Calculated properties

interstitial N at the coincidence interface of tetragonal MoSi2(110) with N-terminated wurtzite AlN(000-1), one solute atom per 0.71 nm², matched at 4:9 surface cells, rotated by 0.1°, AlN strained by -2.8% and -3.1%
functional: DFT-r2SCAN
remark: this method missed its lab check; an idealized interface, with no sites tried inside the AlN; the conductor would break within itself first; the fracture surfaces are metastable
change in ideal work of separation per segregant atom, Rice-Wang thermodynamic model, segregant on the MoSi₂ fracture surface (negative if embrittling): 0.02 eV
ΔW_sep/A, solute on the MoSi₂ fracture surface: 0.00 J/m^2

Si segregating to the (213̄1) twin boundary of hexagonal close-packed Ru, one solute atom per 0.93 nm²
functional: DFT-PBEsol
remark: only its sign in r2SCAN was checked against measurements
ΔW_sep per solute atom (Rice-Wang), solute at the most stable site of either fracture surface, negative for embrittlement: -0.74 eV

Co solute at the Σ9(114)[11̄0] STGB in fcc Cu, one solute atom per 1.08 nm²
functional: DFT-PBEsol
remark: only its sign in r2SCAN was checked against measurements
ΔW_sep per solute atom (Rice-Wang), solute at the most stable site of either fracture surface, negative for embrittlement: 0.22 eV

fcc Rh Σ3(112)[11̄0] symmetrical tilt grain boundary with Sn solute, one solute atom per 0.71 nm²
functional: RPBE
remark: only its sign in r2SCAN was checked against measurements
Δ(2γ_int) per solute atom in the Rice-Wang model, solute in the as-cleaved position (negative = embrittling): -0.50 eV

Cl substituting for Co at the coincidence interface of B20 CoSi(001) with Ti-terminated TiN(111), one solute atom per 1.15 nm², matched at 6:15 surface cells, rotated by 0°, TiN strained by 1.5% and -2.4%
functional: DFT-r2SCAN
remark: this method missed its lab check; an idealized interface, with no sites tried inside the TiN; the host has moments that may be an artifact; the interface was relaxed in a higher electronic state; the conductor would break within itself first
change in ideal work of separation per segregant atom, Rice-Wang thermodynamic model, segregant on the TiN fracture surface (negative if embrittling): -5.44 eV
ΔW_sep/A, solute on the TiN fracture surface: -0.76 J/m^2

interfacial O in a coherent heterostructure of Cu(111) and two h-BN layers, one solute atom per 0.66 nm², matched at 1:1 surface cells, rotated by 0°, BN strained by 0.7% and 0.7%
functional: r2SCAN+rVV10
remark: the same calculation in r2SCAN missed its lab check; an idealized interface, with no sites tried inside the BN
change in ideal work of separation per segregant atom, Rice-Wang thermodynamic model, segregant on the Cu fracture surface (negative if embrittling): 0.09 eV
solute-induced change in work of separation, with the solute on the Cu side after fracture: 0.02 J/m^2

Co substituting for Rh at the Σ5 (310)[001] symmetric tilt grain boundary in CsCl-type RhAl, one solute atom per 0.84 nm²
functional: DFT-PBEsol
remark: not checked against measurements
ΔW_sep per solute atom (Rice-Wang), solute at the most stable site of either fracture surface, negative for embrittlement: 0.02 eV

palladium solute at the Σ5 (210)[001] coincidence-site-lattice symmetric tilt boundary in bcc molybdenum, one solute atom per 0.89 nm²
functional: DFT-PBEsol
remark: only its sign in r2SCAN was checked against measurements
Δ(2γ_int) per solute atom in the Rice-Wang model, solute in the as-cleaved position (negative = embrittling): -0.14 eV